Calculations on Al3As2Sb (P31m) with HSE yield a calculated smallest direct gap of 1.546 eV.
With r²SCAN, we obtain for NbCo2NiSi5 (P3m1) a volume of 13.4 Å³/atom.